At the binary-encounter-Bethe (BEB) theory on G0W0 levels//ωB97X-D3(BJ) level, gaseous GaMe2Ph (name: dimethyl(phenyl)gallium) (remark: this method missed its lab check) shows a maximum total EI cross section of 24.1 Å².